Calculated properties

1. AlPSe<sub>3</sub> in C2/m, #12, neutral Se antisite on the P site, 30-atom host supercell: rVV10 calculated widest gap near the Fermi level 0.462 eV, calculated gap between filled and empty levels 0.084 eV
2. cubic perovskite BaMoO<sub>3</sub>, substitutional Nb on the Ba site, 1 in every 8 substituted: r2SCAN+D3(BJ)-ATM (remark: doubtful: the cell's symmetry or starting geometry may have kept it from a lower structure) density of states within about 0.4 eV of the Fermi level 0.457 states/eV per atom
3. Tl<sub>5</sub>BiTe<sub>4</sub> in C2/m, #12, (100) face, 9.6 Å thick film: HISS calculated band gap 0.99 eV
4. Cu<sub>2</sub>SiSeTe<sub>2</sub> in Cmc2<sub>1</sub>, #36: WC (remark: doubtful: it includes the strain energy of another functional's geometry) formation energy 0.01 eV/atom
5. Ge<sub>4</sub>C in C2/m, #12, (110) face, 3.6 Å thick film: r2SCAN (remark: doubtful) work function 4.78 eV
6. Ti2Pt3 in Cmcm, (010) surface, 9.5 Å film: EAM (force field) surface energy 1.84 J/m2
7. La<sub>2</sub>YAlO<sub>6</sub> in P2<sub>1</sub>/c, #14: MACE-MPA-0 (machine-learned potential) bulk modulus 156 GPa
8. CdHg<sub>4</sub>Zn<sub>3</sub>S<sub>8</sub> in P3m1, #156, neutral vacant Hg site (site 3 of 4), 48 atoms per supercell, pure elements as reference: PBEsol (remark: doubtful) formation energy 2.26 eV